We ran r2SCAN+rVV10 on the lithium uranium oxide Li4UO5 [I4/m, No. 87] and found that its shear modulus is 58 GPa and its Young's modulus is 144 GPa.

When Pa2ThC2O3 [R3m, No. 160] is calculated with r2SCAN meta-GGA, the formation energy is -2.43 eV/atom.